DFT results

[r2SCAN] orthorhombic Hf3SiC (space group Cmcm), (130) face: surface energy = 1.93 J/m²
[r2SCAN] Ti3SnC2 MAX phase (space group P63/mmc), (20-21) surface: surface energy = 1.94 J/m²
[r²SCAN+U+rVV10] Ba2TiOF6 (space group Cc), (110) surface: surface energy = 0.65 J/m²
[r2SCAN] Cu3Au-type MnPd3, (221) face: surface energy = 1.68 J/m²
[PBEsol] rhombohedral strontium bismuth telluride SrBi2Te4 (space group R-3m), (0001) face: surface energy = 0.07 J/m²
[r2SCAN] rhombohedral calcium bismuth telluride Ca3Bi2Te6 (space group R-3m), (0001) face: surface energy = 0.04 J/m²
[r2SCAN] Er2Be2GeO7 (space group P-421m), (201) surface: surface energy = 1.38 J/m²
[r²SCAN+rVV10] rhombohedral Sr3Sb2Te2S4 (space group R-3m), (0001) face: surface energy = 0.15 J/m²
[r²SCAN+rVV10] K5ThF9 (space group Cmc21), (023) surface: surface energy = 0.47 J/m²
[r2SCAN] hexagonal scandium ruthenium telluride Sc6RuTe2 (space group P-62m), (21-30) face: surface energy = 0.91 J/m²
[r2SCAN] TiWB3 (space group Cmcm), (101) surface: surface energy = 2.89 J/m²
[r²SCAN+U] cubic V2SiO4 (space group Fd-3m), (100) face: surface energy = 1.77 J/m²
[r²SCAN+rVV10] BiInTe (space group Pnma), (201) surface (remark: may be polar): surface energy = 0.50 J/m²
[r2SCAN] monoclinic SrFeTeO6 (space group C2), (021) face: surface energy = 0.72 J/m²
[r²SCAN+rVV10] Ge4TeSe3 (space group R3m), (10-11) surface (remark: may be polar): surface energy = 0.35 J/m²
[r²SCAN+rVV10] Cu2HgSiS4 (space group Pmn21), (230) surface (remark: perhaps lowered by a distortion): surface energy = 0.48 J/m²